According to DFT-r2SCAN, Al1 O1 Ti3 in Cmcm has a bulk modulus of 156 GPa. At the r2SCAN+U level, Cr1 O4 Sb1 in Cmmm shows a bulk modulus of 222 GPa. At the DFT-r2SCAN level, Co2 Dy1 Ge2 in I4/mmm shows a bulk modulus of 126 GPa. Experiment gives AgInS2 (I-42d) a bulk modulus of 54.1 GPa (chalcopyrite). At the r2SCAN+rVV10 level, chalcopyrite AgInS2 shows a bulk modulus of 62 GPa. At the DFT-r2SCAN level, Co3 Ge5 Tb2 in Ibam shows a bulk modulus of 124 GPa. At the r2SCAN+U level, Co1 Na1 O3 Rb1 in C2/c shows a bulk modulus of 67 GPa. According to DFT-r2SCAN, SrPt2As2 in P21/c has a bulk modulus of 104 GPa. At the DFT-r2SCAN level, Fe1 Ni4 S4 in P4mm shows a bulk modulus of 70 GPa. According to DFT-r2SCAN, B12 Mg1 in Fm-3m has a bulk modulus of 209 GPa. At the r2SCAN+rVV10 level, Ba2 Mn1 S3 in Pnma shows a bulk modulus of 48 GPa. At the DFT-r2SCAN level, Y2ZrO5 in C2/c shows a bulk modulus of 139 GPa. According to DFT-r2SCAN, Fe1 Sc1 Si1 in Pnma has a bulk modulus of 111 GPa. Experiment gives Se1 Si1 Zr1 (P4/nmm) a bulk modulus of 80 GPa (tetragonal P4/nmm, 298 K, Birch-Murnaghan fit, B0' = 16, high-pressure synchrotron XRD). At the DFT-r2SCAN level, Se1 Si1 Zr1 in P4/nmm shows a bulk modulus of 81 GPa. Measurements on ZnAs2 (P21/c) find a bulk modulus of 56 GPa. According to r2SCAN+rVV10, ZnAs2 in I4122 has a bulk modulus of 57 GPa. According to DFT-r2SCAN, As3 Ba1 Rh5 in Cmcm has a bulk modulus of 148 GPa. According to r2SCAN+U, BaMnV2O8 in C2/c has a bulk modulus of 61 GPa. At the DFT-r2SCAN level, Ge1 Ni1 Sc1 in Pnma shows a bulk modulus of 133 GPa. At the DFT-r2SCAN level, Hf5 K4 O12 in P-3m1 shows a bulk modulus of 147 GPa. According to r2SCAN+rVV10, Li1 Sb4 Te7 in P-3m1 has a bulk modulus of 32 GPa. At the DFT-r2SCAN level, K2PtBr4 in P4/mmm shows a bulk modulus of 13 GPa. According to DFT-r2SCAN, Al1 Ni3 O6 in P2_1/m has a bulk modulus of 144 GPa. According to r2SCAN+U, Mo1 O2 in Pnma has a bulk modulus of 179 GPa. At the DFT-r2SCAN level, Cl4 I1 Tl1 in Fddd shows a bulk modulus of 14 GPa. According to DFT-r2SCAN, Al3 Co1 Er1 in Pnma has a bulk modulus of 104 GPa.